Calculated properties

- the second transition state in the aqueous oxidation of the Ge-Sn bond of GeH2(OH)-SnH3 (a cluster model of GeSn) by H2O2, 3 further explicit waters, etchant at 1 mol/L, multistep oxidation; at this point: Sn-O forms, Ge-Sn breaks and O-O breaks: B3LYP-D4/C-PCM length of the Ge–Sn bond to the leaving group 2.701 Å, magnitude of the unstable-mode frequency 393 cm-1